{"compound": "ordered In0.25Ga0.75Se", "space_group": "P3m1", "method": "PET-OMat-S+D3(BJ) (machine-learned potential)", "G_H [GPa]": 17.85, "E_VRH [GPa]": 44.72, "single-crystal elastic constant C11 [GPa]": 83.72, "single-crystal elastic constant C12 [GPa]": 24.32, "single-crystal elastic constant C13 [GPa]": 10.85, "single-crystal elastic constant C33 [GPa]": 37.44}
{"compound": "La2PbSnO6", "space_group": "R-3", "method": "SevenNet-0 (machine-learned potential)", "G_H [GPa]": 35.49, "E_VRH [GPa]": 92.88, "single-crystal elastic constant C11 [GPa]": 175.4, "single-crystal elastic constant C12 [GPa]": 94.75, "single-crystal elastic constant C13 [GPa]": 37.47, "single-crystal elastic constant C33 [GPa]": 96.98}
{"compound": "Ga6N5P", "space_group": "P3m1", "method": "GFN1-xTB (tight binding)", "G_H [GPa]": 41.91, "E_VRH [GPa]": 108.0, "single-crystal elastic constant C11 [GPa]": 143.7, "single-crystal elastic constant C12 [GPa]": 55.53, "single-crystal elastic constant C13 [GPa]": 48.23, "single-crystal elastic constant C33 [GPa]": 176.4}
{"compound": "MoCo3GeSi3", "space_group": "R3", "method": "PET-OMat-S (machine-learned potential)", "G_H [GPa]": 79.52, "E_VRH [GPa]": 206.6, "single-crystal elastic constant C11 [GPa]": 274.8, "single-crystal elastic constant C12 [GPa]": 109.6, "single-crystal elastic constant C13 [GPa]": 124.4, "single-crystal elastic constant C33 [GPa]": 275.7}